DFT results

formula	method	remark	result
amorphous Hf53Si47 oxide	r2SCAN+rVV10	a learned potential made the glass	electronic dielectric constant 3.25; static dielectric constant 12.0
a-Al$_{0.5}$Si$_{0.39}$Mg$_{0.11}$O$_{1.64}$	r2SCAN with HSE06's shift	a learned potential made the glass	theoretical Tauc gap 6.009 eV; refractive index at 633 nm 1.597
amorphous As36Ge5Se59	r2SCAN+rVV10	a learned potential made the glass; this method failed its lab check; its conductivities tend to be low	Allen-Feldman thermal conductivity at 300 K 0.144 W/(m K); thermal diffusivity at 300 K 0.107 mm²/s
a-Al$_{0.56}$Hf$_{0.39}$Ti$_{0.05}$O$_{1.72}$	r2SCAN+rVV10	a learned potential made the glass	electronic dielectric constant 3.62; static dielectric constant 13.5